First-principles data

Compound; Space group; Method; Remark; ZnSe–CdSe mixing energy (F-43m endmembers as reference) [meV per atom]
Zn3CdSe4; P-43m; SCAN0; doubtful: it includes the strain energy of another functional's geometry; 13.01